First-principles data

In the lab, In0.25Ga0.75As (alloy, F-43m) shows a band gap of 1.18 eV (film, strained on GaAs, optical measurement). At the PBEsol+D3(BJ) level, ordered In₀.₂₅Ga₀.₇₅As (P-4m2) shows a calculated bandgap of 0.28 eV.